Calculated properties

Task: estimate the RPBE ΔSCF on r2SCAN+rVV10 geometries result for a Cl atom (in Cl3Si; bonded to Si) of the adsorbed product of the step SiCl4 → SiCl3* + Cl* on clean Mo(110) (coverage 0.89 × 10¹⁴ cm⁻²) (remark: its lab check passed, but had no case like this; the product may have lower forms; a charge-transfer final state, so the main line may lie higher).
Answer: BE(Cl 2p3/2) relative to the Fermi edge with single-line experimental calibration 199.27 eV

Q: What does PBEsol ΔSCF on r2SCAN+rVV10 geometries give for a Cl atom (bonded to Si of the surface; 1.6 Å above the adsorbate-free surface's top heavy atom) of reacted InCl3 (split into In (on Si) and 3 × Cl (on Si)) on bare Si(100), with buckled dimers (p(2×2)) (coverage 0.85 per nm²) (remark: its lab check passed, but had no case like this; other products may be lower)?
A: The Cl 2p3/2 XPS binding energy referred to the vacuum level of the surface before adsorption and calibrated to a single measured peak is 203.69 eV.

Q: What does r2SCAN ΔSCF on r2SCAN+rVV10 geometries give for a Cl atom (bonded to Al and 2 Ni of the surface) of reacted Si2Cl6 (split into Cl5Si2 (on Ni) and Cl (on Al and Ni)) on bare, unpassivated (110) NiAl (coverage 1.08 × 10¹⁴ cm⁻²) (remark: its lab check passed, but had no case like this; other products may be lower)?
A: The BE(Cl 2p3/2) relative to the Fermi edge with single-line experimental calibration is 198.92 eV.

Task: estimate the PBEsol ΔSCF on r2SCAN+rVV10 geometries result for a Cl atom (in Cl2Si; bonded to Si) of reacted SiH2Cl2 (split into Cl2Si (on Ru) and 2 × H (on Ru)) on bare Ru(0001) (coverage 0.99 per nm²) (remark: its lab check passed, but had no case like this; other products may be lower).
Answer: BE(Cl 2p3/2) relative to the Fermi edge with single-line experimental calibration 198.86 eV

Task: estimate the HSE06 ΔSCF on r2SCAN+rVV10 geometries result for a Cl atom (in ClH2Si; bonded to Si; accepting an H bond from O) of the adsorbed product of the step O-SiMe3* + SiH2Cl2 → O-SiH2Cl* + SiMe3Cl (earlier: SiMe3(NMe2) binds at O-H and loses NMe2 as HNMe2) on low-cristobalite SiO2 (101) facet terminated by single silanols at 4.9/nm² (coverage 0.61 × 10¹⁴ cm⁻²) (remark: its lab check passed, but had no case like this; the product may have lower forms).
Answer: Cl 2p3/2 XPS binding energy referred to the vacuum level of the surface before adsorption and calibrated to a single measured peak 205.94 eV

Task: estimate the PBEsol ΔSCF on r2SCAN+rVV10 geometries result for a Cl atom (in ClH2Si; bonded to Si, and to Si of the surface) of reacted SiH2Cl2 (split into ClH2Si (on N and Si) and Cl (on Si)) on clean β-Si3N4(0001) slab (coverage 0.67 × 10¹⁴ cm⁻²) (remark: its lab check passed, but had no case like this; the surface is metastable, as it has a lower form; other products may be lower).
Answer: Cl 2p3/2 XPS binding energy referred to the vacuum level of the surface before adsorption and calibrated to a single measured peak 206.48 eV

Q: What does PBEsol ΔSCF on r2SCAN+rVV10 geometries give for a Cl atom (in Cl4W; bonded to W; one of 2 alike) of reacted WCl6 (split into Cl4W (on Ni and Si) and 2 × Cl (on Si)) on clean NiSi(010) (Pnma setting, b the shortest axis) (coverage 0.89 × 10¹⁴ cm⁻²) (remark: its lab check passed, but had no case like this; the thin slab distorts; the surface is metastable, as it has a lower form; other products may be lower)?
A: The BE(Cl 2p3/2) relative to the Fermi edge with single-line experimental calibration is 198.11 eV.

Task: estimate the PBEsol ΔSCF on r2SCAN+rVV10 geometries result for a Cl atom (bonded to Si, and to Hf of the surface; Cl-Si 2.14 Å, Cl-surface Hf 2.99 Å) of intact adsorbed Si(nPr)Cl3 on surface-hydroxylated m-HfO2(-111) (2.3 OH_t and 2.3 OH_br per nm²) (coverage 0.76 × 10¹⁴ cm⁻²) (remark: its lab check passed, but had no case like this; at best metastable, as a reacted form is lower).
Answer: Cl 2p3/2 XPS binding energy referred to the vacuum level of the surface before adsorption and calibrated to a single measured peak 204.85 eV

Q: What does r2SCAN ΔSCF on r2SCAN+rVV10 geometries give for a Cl atom (in BCl2; bonded to B) of the adsorbed product of the step BCl3 → BCl2* + Cl* on clean Ir(111) (coverage 0.98 × 10¹⁴ cm⁻²) (remark: its lab check passed, but had no case like this; the product may have lower forms)?
A: The BE(Cl 2p3/2) relative to the Fermi edge with single-line experimental calibration is 198.33 eV.

Task: estimate the PBEsol ΔSCF on r2SCAN+rVV10 geometries result for a Cl atom (in Cl5Si2; bonded to Si, and to Zn of the surface) of reacted Si2Cl6 (split into Cl5Si2 (on O and Zn) and Cl (on Ga)) on bare non-crystalline InGaZnO4 (coverage 0.86 × 10¹⁴ cm⁻²) (remark: its lab check passed, but had no case like this; one small patch, and a learned potential made the glass; other products may be lower).
Answer: Cl 2p3/2 XPS binding energy referred to the vacuum level of the surface before adsorption and calibrated to a single measured peak 206.20 eV

Q: What does PBEsol ΔSCF on r2SCAN+rVV10 geometries give for a Cl atom (bonded to Al of the surface; one of 3 alike) of reacted PCl3 (split into P (on O) and 3 × Cl (on Al)) on bare α-Al2O3 (0001) substrate (coverage 0.73 × 10¹⁴ cm⁻²) (remark: its lab check passed, but had no case like this; other products may be lower)?
A: The Cl 2p3/2 XPS binding energy referred to the vacuum level of the surface before adsorption and calibrated to a single measured peak is 203.47 eV.

Task: estimate the PBEsol ΔSCF on r2SCAN+rVV10 geometries result for a Cl atom (bonded to 3 Rh of the surface) of reacted ClF3 (split into Cl (on Rh) and 3 × F (on Rh)) on clean Rh(111) (coverage 1.01 × 10¹⁴ cm⁻²) (remark: its lab check passed, but had no case like this; other products may be lower).
Answer: BE(Cl 2p3/2) relative to the Fermi edge with single-line experimental calibration 198.72 eV

Q: What does RPBE ΔSCF on r2SCAN+rVV10 geometries give for a Cl atom (in Cl2MoO; bonded to Mo) of the adsorbed product of the step MoO2Cl2 → MoOCl2* + O* on clean Al(111) (coverage 0.91 × 10¹⁴ cm⁻²) (remark: its lab check passed, but had no case like this; the product may have lower forms)?
A: The BE(Cl 2p3/2) relative to the Fermi edge with single-line experimental calibration is 198.12 eV.

Q: What does RPBE ΔSCF on r2SCAN+rVV10 geometries give for a Cl atom (in Cl3OW; bonded to W, and to Ru of the surface) of reacted WOCl4 (split into Cl3OW (on Al and Ru) and Cl (on Al and Ru)) on bare, unpassivated (110) RuAl (coverage 1.00 × 10¹⁴ cm⁻²) (remark: its lab check passed, but had no case like this; other products may be lower)?
A: The BE(Cl 2p3/2) relative to the Fermi edge with single-line experimental calibration is 199.17 eV.

Q: What does HSE06 ΔSCF on r2SCAN+rVV10 geometries give for a Cl atom (bonded to Zr, and to Al of the surface; one of 4 alike) of intact adsorbed ZrCl4 on bare, unpassivated (10-10) AlN (coverage 1.08 × 10¹⁴ cm⁻²) (remark: its lab check passed, but had no case like this)?
A: The Cl 2p3/2 XPS binding energy referred to the vacuum level of the surface before adsorption and calibrated to a single measured peak is 204.39 eV.

Q: What does PBEsol ΔSCF on r2SCAN+rVV10 geometries give for a Cl atom (bonded to Al; one of 4 alike) of gaseous aluminium trichloride dimer (Al2Cl6) (isolated gas-phase molecule) (remark: its lab check passed, but lacked some of these elements)?
A: The binding energy E_b of the chlorine 2p3/2 level with respect to the vacuum level on a scale anchored to one measured peak is 206.16 eV and the ΔBE(Cl 2p3/2) vs. Cl bonded to H in HCl(g) is -1.23 eV.